gallium zinc oxide (amorphous, 1 Ga per 2 Zn), O atom (bonded to 1 Ga and 3 Zn; 3.41 Å from the defect) at an O vacancy holding two H (charge 0; as two H on metals; the missing O was bonded to 2 Ga and 1 Zn; nearest metals Zn at 1.7 Å, Ga at 2.3 Å, Ga at 2.3 Å, Zn at 3.4 Å and Ga at 3.4 Å) | HSE06 on r2SCAN geometries (remark: such values missed their lab check; a learned potential made the glass) | oxygen-17 quadrupolar coupling C_Q 2.05 MHz
the reaction SiH3* → SiH2* + H* on Si/Ti-terminated C54-TiSi2(131) (axes a < b < c) | optB88-vdW//rev-vdW-DF2 (remark: the same calculation in rev-vdW-DF2 missed its lab check) | activation energy from the adsorbed reactant 0.36 eV
otherwise H-terminated Ge(110), reaction F* + H* → HF(g) (recombinative desorption) at two bonded surface atoms (Ge-F and Ge-H), 1.36 nm² slab cell | r2SCAN+rVV10 (remark: this method missed its lab check on barriers) | E_a 2.09 eV | activation energy of the reverse reaction starting from the adsorbed products 0.62 eV
reaction Ru(dmbd)(CO)3* → Ru(CH3C(CH2)C(CH2)CH2)(CO)3* + H* on Ru(10-15), dmbd: 2,3-dimethylbutadiene | harmonic transition-state theory on rev-vdW-DF2 (remark: this method missed its lab check on barriers; it probably has a faster way to split) | log10 of the forward rate coefficient in s⁻¹ at 200 °C 9.3 | log10 of the forward rate coefficient in s⁻¹ at 300 °C 9.9 | log10 of the forward rate coefficient in s⁻¹ at 400 °C 10.3 | log10 of the backward rate constant in site⁻¹ s⁻¹ at 300 °C and unit coverages 6.7
HfC (Fm-3m), Fe migration by the vacancy mechanism, on Hf's site, paired with a vacancy of Hf | r²SCAN (remark: not checked against measurements) | E_b(solute–vacancy), with E_b > 0 for attraction 1.37 eV
N diffusion along the Σ11 [1-10] symmetric tilt boundary with a (113) boundary plane in fcc Ag | RPBE (remark: the same calculation in r2SCAN missed its lab check) | ΔE_seg (reference: most stable solute site in bulk Ag, negative = segregation favored) -0.26 eV
non-crystalline HfO2 layer over a non-crystalline SiO2 underlayer, O atom (bonded to 1 O at 1.44 Å and 2 Hf at 2.14 Å; 2.5 Å from the defect's centre; 1.0 Å into the amorphous HfO2 from the interface) at interstitial O (charge 0; 0.7 Å into the amorphous SiO2 from the interface) in a stack | HSE (remark: one small model of the interface; includes a wider rearrangement of the stack; atoms move off their sites) | IAO-derived net atomic charge q(O) in the ground state -0.40 e
amorphous mixed oxide of indium, gallium and zinc in the atomic proportions 3:1:1, nearest metal to an H on metal at an O vacancy holding two H (charge +2) | HSE06 ΔSCF on r2SCAN geometries (remark: not checked against measurements; a learned potential made the glass; without the cell's charged background, about 0.2 eV higher per unit of positive charge) | mean In 3d core-level binding-energy shift over 4 In sites (relative to the In mean in the defect-free film) 0.16 eV | In 3d BE shift vs. the defect-free film's In mean (lowest of 4 In sites) -0.08 eV | In 3d core-level shift (CLS) from the mean In 3d BE of the defect-free film, maximum across the 4 sites that are In 0.52 eV